Compound  Space group  System  Method  Magnetization M [μB/atom]
ErTlSeTe  R3m  (112̄0) facet, thickness t = 4.3 Å  PBE  0.7